Q: What does r2SCAN+rVV10 give for the etch step CH3Cl(g) → CH3 (on 1 P) + Cl (on 1 In) (CH3Cl breaking its C-Cl bond) on adsorbate-free InP(110) (1.47 nm² slab cell)?
A: The zero-point correction to the activation barrier (from the adsorbed state) is -0.03 eV, the zero-point correction to the transition-state energy (relative to the separated reactants) is 0.00 eV, the zero-point correction to the adsorption energy before reaction is 0.04 eV and the zero-point correction to the reaction energy (from the separated reactants to the product) is 0.02 eV.